{"formula": "ordered BaHf0.5Zr0.5O3", "sg": "Fm-3m, cubic", "case": "-3% biaxial strain in the (001) plane, other dimensions held", "xc": "PBEsol", "remark": "without LO-TO splitting", "top zone-centre optical mode [cm^-1]": 901}